| compound | space group | system | method | remark | result | measured |
|---|---|---|---|---|---|---|
| MgCdSn₂O₆ | R3 | bismuth substitutional on tin (BiSn) (site 1 of 2), 1 of 8 replaced | DFT (PBE) | - | total spin moment per cell 0.926 μB; largest atomic spin magnetic moment 0.126 μB | - |
| Sr₃HfTaNbO₉ | Amm2 | - | MACE-MPA-0 (machine-learned potential) | - | ω_max(Γ) of the simulation cell 689.4 cm^-1 | - |
| CuPt-ordered GaAlAs₂ | - | - | revPBE+D3(BJ) | doubtful: it includes the strain energy of another functional's geometry | E_form -0.3 eV per atom | - |
| ScGaN2 | P3m1 | - | r2SCAN meta-GGA | - | E_form -1.2 eV per atom | - |
| α-PbF₂ (010) | Pnma | 5.8 Å slab | LAK | - | computed electronic band gap 4.8 eV | bulk PbF2 (phase not stated): band gap 5.8 eV (300 K) |
| TiNbCN (110) | P4/mmm | 8.7 Å slab | PET-MAD-S 1.6 (machine-learned potential) | - | surface energy σ 1.3 J/m^2 | - |
| Al₂B₄PN₅ | C222 | neutral lithium interstitial defect (Liᵢ), 24 atoms per supercell, pure elements as reference | SevenNet-0 (machine-learned potential) | - | E_f 2.5 eV | - |
| Cd₂HgSeTe₂ (010) | Imm2 | 9.2 Å slab | DFT (PBE) | - | ionization potential 5.2 eV | - |